DFT results

compound; functional; remark; minimum energy thermochemically required for the reaction at 0 K [eV]
electron-impact fragmentation of BCl3(PH3) gas into the anion BCl3⁻ and the cation PH3⁺; CCSD(T)//ωB97X-D3(BJ); not checked against measurements; 9.52
gas-phase ion-pair formation e⁻ + AlMeF2 → AlF2⁻ + CH3⁺ + e⁻; PBE0-D3(BJ)//ωB97X-D3(BJ); not checked against measurements; 11.59